Calculated properties

ZrVC2 in R-3m by PBE → DOS near EF (about ±0.2 eV) 0.440 states/eV per atom, average vF 4.045 10⁵ m/s
monoclinic titanium bromide (TiBr4) in C2/c by PBE → effective mass of electrons 3.50 m0
cubic barium aluminum niobium oxide (Ba2AlNbO6) in Fm-3m by PBEsol → formation energy -3.1 eV atom⁻¹
monoclinic ordered Ge0.5Sn0.5O2 in C2 by SevenNet-0 (machine-learned potential) → volume 19 Å³/atom
trigonal Cu3Se2Te in P3m1 by PET-OMAD-S (machine-learned potential) → lowest optical-branch frequency at the BZ center (negative for an imaginary mode) -34.60 cm-1
CdBe4S4Te in R3m by MACE-MPA-0 (machine-learned potential) (remark: without LO-TO splitting) → highest phonon wavenumber at q = 0 (without LO–TO splitting) 588 cm-1
cubic barium cadmium oxide (BaCd3O4) in Pm-3m by PBE → unit-cell parameter a 5.048 Å, density ρ 6.954 g/cm3, average distance from each atom to its closest neighbor 2.524 Å
MoSSe, two-dimensional structure by r2SCAN → average two-dimensional elastic modulus E2D 88.73 N/m
tetragonal ordered Sc0.6In0.4N in I4/mmm by PBEsol (remark: doubtful: the gap is so narrow that the bands may be inverted) → effective mass of electrons 0.24 m0
triclinic sodium lithium iron sulfide (Na3LiFe4S8) in P1 by PBE (remark: doubtful) → directionally averaged hole effective mass (harmonic mean) 1.789 m0
orthorhombic AuAgIn8 intermetallic in C222 by rSCAN → calculated energy band gap 0.0 eV
monoclinic gallium aluminum nitride (Ga2AlN3) in Cm by PBE → effective mass of electrons 0.21 m0